trigonal HgZnSSe(11-20) (space group P3m1), 6.1-Å-thick slab; r²SCAN+D4 (remark: doubtful: it includes the strain energy of another functional's geometry); surface energy 0.34 J/m2
α-LiAlO2 (space group R-3m), (11-20) surface, 7.1 Å film; SevenNet-l3i5 (machine-learned potential); surface energy 1.95 J/m2
tetragonal TiRuGe(001) (space group P4/nmm), 6.1-Å-thick slab; MACE-MPA-0 (machine-learned potential); surface energy 1.20 J/m2
tetragonal MoGeSi(110) (space group I4mm), 9.2-Å-thick slab; SevenNet-l3i5 (machine-learned potential); surface energy 1.34 J/m2
GaAs(110), 16.3-Å-thick slab; optB88-vdW (remark: doubtful: it includes the strain energy of another functional's geometry); surface energy 0.72 J/m2; vs expt.: surface energy 0.86 J/m² (zinc-blende, (110) face)
monoclinic InGaAlSb3(010) (space group Cm), 6.6-Å-thick slab; MACE-MPA-0 (machine-learned potential); surface energy 0.40 J/m2
B1 LiCl(110), 7.2-Å-thick slab; MS2 (remark: doubtful: it includes the strain energy of another functional's geometry); surface energy 0.35 J/m2
tetragonal BaClBr(100) (space group P4/nmm), 7.4-Å-thick slab; SCAN (remark: doubtful: it includes the strain energy of another functional's geometry); surface energy 0.31 J/m2
rhombohedral CdZnSSe(11-20) (space group R3m), 8.0-Å-thick slab; MACE-MPA-0 (machine-learned potential); surface energy 0.20 J/m2
Cu3Au-type ZnPt3(111), 4.5-Å-thick slab; RPBE (remark: doubtful: it includes the strain energy of another functional's geometry); surface energy 1.24 J/m2
t-HfO2(100), 9.0-Å-thick slab; MACE-MPA-0 (machine-learned potential); surface energy 1.41 J/m2
trigonal MnTiAsSb(11-20) (space group P3m1), 3.7-Å-thick slab; DFT-PBE; surface energy 0.69 J/m2
Au2AgSn (space group Cmcm), (001) surface, 7.4 Å film; DFT-PBEsol; surface energy 0.69 J/m2
Al3PSb2 (space group Imm2), (100) surface, 6.3 Å film; DFT-PBEsol; surface energy 0.72 J/m2
NbP (space group I41md), (110) surface, 10.6 Å film; DFT-PBE (remark: doubtful: it includes the strain energy of another functional's geometry); surface energy 2.19 J/m2
orthorhombic AgTlTe(010) (space group Pnma), 9.9-Å-thick slab; DFT (LDA) (remark: doubtful: it includes the strain energy of another functional's geometry); surface energy 0.39 J/m2
monoclinic IrPd2NiGe2(010) (space group P21/m), 7.5-Å-thick slab; SevenNet-0 (machine-learned potential); surface energy 1.27 J/m2
hcp Gd (space group P63/mmc), (0001) surface, 8.7 Å film; MACE-MPA-0 (machine-learned potential); surface energy 0.80 J/m2
Ag2NiSn (space group Pmn21), (100) surface, 9.1 Å film; SevenNet-l3i5 (machine-learned potential); surface energy 0.77 J/m2
Nb4CN2 (space group I-4m2), (100) surface, 10.9 Å film; DFT-PBEsol; surface energy 1.84 J/m2
monoclinic CoNiGeSi(100) (space group P21), 13.7-Å-thick slab; SevenNet-l3i5 (machine-learned potential); surface energy 1.03 J/m2
orthorhombic CoFe(100) (space group Cmmm), 6.9-Å-thick slab; EAM (force field); surface energy 2.00 J/m2
rhombohedral SrAg4As2(10-11) (space group R-3m), 7.9-Å-thick slab; PET-MAD-S 1.6 (machine-learned potential); surface energy 1.01 J/m2
trigonal Ga3Sc2AlN6(10-10) (space group P31m), 9.9-Å-thick slab; DFT-PBE (remark: doubtful: it includes the strain energy of another functional's geometry); surface energy 1.41 J/m2